First-principles data

Calculations on coherently strained W on Rh(100) with rev-vdW-DF2 (remark: the same calculation in r2SCAN+rVV10 missed its lab check on wetting) yield a ΔE_f (ML 1) per atom vs. unstrained bulk metal, negative for wetting of 0.50 eV, a ΔE_f (ML 2) per atom vs. unstrained bulk metal of 0.05 eV, a ΔE_f (ML 3) per atom vs. unstrained bulk metal of 0.47 eV, an areal energy cost of depositing the first monolayer from the bulk metal (negative if favorable) of 1.10 J/m², a first-layer binding energy per atom with respect to isolated gas-phase atoms (positive if bound) of 8.23 eV and an energy change per atom on swapping the first monolayer with the substrate's outermost layer of -1.17 eV. Calculations on dissociation of adsorbed CH2CHCHCH2 into CH2CHCHCH* and H* on Al-terminated θ-CuAl2(001) with r²SCAN+rVV10//rev-vdW-DF2 (remark: the same calculation in rev-vdW-DF2 missed its lab check) yield an activation energy from the adsorbed reactant of 1.73 eV and an E_TS relative to the gas-phase reactant of -0.22 eV. Calculations on gaseous Zr(OEt)⁺ (triplet, cation of: ethoxozirconium) with B2GP-PLYP-D3(BJ)//ωB97X-D3(BJ) (remark: the singlet is spin-contaminated, so the true gap is probably about twice this) yield an E(singlet) − E(triplet) of 0.22 eV. Calculations on gaseous Si(SiMe3)Cl3⁻ (doublet, anion of: trichloro(trimethylsilyl)silane) with ωB97X-D3(BJ) yield a largest Cl-Si-Si angle (at the central atom) of 103 degrees. With HSE06 (partly with r²SCAN force constants) + T-matrix and Boltzmann transport, we obtain for P on O's site in MgO (space group Fm-3m) (neutral, 1 unpaired electron, 1e20 defects/cm³) (remark: the same calculation in r2SCAN missed its lab check; leaves out scattering by the defect's spin or reorientation; the change in the bonds probably reaches beyond the atoms calculated) a 200 K lattice thermal conductivity of 48.1 W/(m·K), a 400 K lattice thermal conductivity of 27.6 W/(m·K) and a 600 K lattice thermal conductivity of 19.1 W/(m·K). Calculations on a slab model of the orthorhombic Pca21 Hf0.5Zr0.5O2 (110) surface (free-standing, 8 cation layers) (polar axis c, Hf and Zr in alternate planes, with 1 HF taken up on each face per 37 Å² cell) with r²SCAN+rVV10 (remark: not checked against measurements; sensitive to the arrangement of H; the k-mesh can miss a band edge) yield an ionisation energy I (mean of top and bottom faces) of 7.46 eV, an electron affinity χ (two-surface average) of 2.97 eV and a calculated band gap E_g (counting any surface states) of 4.49 eV. Calculations on clean NiAl(211) surface (CsCl-type structure) (primitive surface cell) with r²SCAN (remark: not checked against measurements) yield a share of reflected electrons that change band of 0.16. Calculations on the reaction HCHO* → HCO* + H* on Ir(111) precovered with 3.9 CH per nm² (1.03 nm² cell) with optB88-vdW//rev-vdW-DF2 (remark: the same calculation in rev-vdW-DF2 missed its lab check on clean surfaces' barriers; the saddle is mainly another motion than the bond's breaking) yield an activation energy from the adsorbed reactant of 0.17 eV and a reverse activation energy relative to the separately adsorbed products of 0.71 eV. Calculations on the reaction N-H* + RuO4 → N-RuO3(OH)* on amorphous Si2N2O with 1.7 NH2, 3.4 OH and 3.4 NH per nm² (1.18 nm² cell) with r²SCAN+rVV10 (remark: not checked against measurements; its edge-sharing tetrahedra may be unusually reactive; one patch of a glass that a learned potential made; the slab has a lower form) yield a reaction energy from the separated reactants to the adsorbed products of 0.30 eV. Calculations on Ruddlesden-Popper Ba4Zr3O10 (stress-free, space group I4/mmm, the ideal Ruddlesden-Popper cell's axes a ≤ b) with r²SCAN+rVV10 yield a length of lattice vector a of 4.193 Å, a lattice constant b of 4.193 Å, a length of lattice vector c of 30.173 Å and a V per formula unit of 265.23 Å^3. Calculations on arsenic incorporated on the indium sublattice in InP (charge +2, no free-carrier scattering, 1e20 defects/cm³) with PBEsol (partly with r²SCAN force constants) + T-matrix and Boltzmann transport (remark: the same calculation in r2SCAN missed its lab check on dopants that give free carriers; the defect's scattering is probably a little low) yield a 200 K lattice thermal conductivity of 41.0 W/(m·K), a 400 K lattice thermal conductivity of 20.8 W/(m·K) and a 600 K lattice thermal conductivity of 13.4 W/(m·K). With r²SCAN, we obtain for an In atom (with a share of the trapped electrons; neighbours O at 2.02, 2.08 and 2.51 Å; nearest metal In at 2.72 Å; 2.62 Å from the defect) at an O vacancy holding one H (charge -1; as H on metal; the missing O was bonded to 2 In and 2 Ga; nearest metals Ga at 1.9 Å, Ga at 2.4 Å, In at 2.5 Å, In at 2.6 Å and In at 2.7 Å) in amorphous indium-gallium oxide (1:2 In:Ga) (remark: not checked against measurements; a learned potential made the glass; metals trap two of the electrons, and in HSE06 such forms are almost never as stable as charge +1; without the cell's charged background, about 0.2 eV higher per unit of positive charge; with the core hole its sign may differ) an In 1s binding energy shift in the initial-state approximation, relative to the In mean in the pristine film of 0.28 eV and an initial-state In 1s core-level binding energy shift relative to the same atom in the defect-free structure of 0.34 eV.